Calculated properties

Task: estimate the r2SCAN+D4 with independent particles and HSE06's gap, at long wavelengths result for GeS (space group R-3m).
Answer: long-wavelength birefringence in the independent-particle approximation 0.673 and independent-particle refractive index in the long-wavelength limit 3.70
In experiments on GeS (Pnma), the refractive index is 3.48 (at 589 nm).

Q: What does r2SCAN with independent particles and HSE06's gap, at long wavelengths give for HfTi5O12 (space group Cmmm, orthorhombic)?
A: The long-wavelength birefringence in the independent-particle approximation is 0.190 and the independent-particle refractive index in the long-wavelength limit is 2.37.

Task: estimate the r2SCAN+U with independent particles and r2SCAN+U's gap, at long wavelengths result for double perovskite Ca2FeOsO6 (space group P21/c).
Answer: long-wavelength birefringence in the independent-particle approximation 0.043 and independent-particle refractive index in the long-wavelength limit 2.59